With rev-vdW-DF2//r²SCAN+rVV10, we obtain for BCl3 adsorbed on Si(111), with one F on each top Si atom (coverage 0.87 per nm², reacted: split into BFCl2 (with F from the surface, unbound) and Cl (on Si), 1 B-Cl bond opened) (remark: not checked against measurements; an idealized termination; other products may be lower) a reaction energy for chemisorption from the gas, with reaction at the surface (negative = exothermic) of -0.65 eV.

With HSE06-D3//r²SCAN+rVV10, we obtain for adsorbed SiH2I2 on fluorinated bixbyite-phase In2O3(111) with a bridging F density of 3.4 nm⁻² (coverage 0.56 per nm², reacted: split into SiH2I (on O) and I (on In), 1 I-Si bond opened) (remark: not checked against measurements; other products may be lower) a reaction energy for chemisorption from the gas, with reaction at the surface (negative = exothermic) of -2.72 eV.

Calculations on the β-Si3N4(10-10) surface bearing 4.5 NH2 and 4.5 NH per nm², with adsorbed OH (coverage 0.76 per nm², reacted: OH2 (with H from the surface, unbound)) with rev-vdW-DF2//r²SCAN+rVV10 (remark: not checked against measurements; other products may be lower) yield a reaction energy for chemisorption from the gas, with reaction at the surface (negative = exothermic) of -1.71 eV.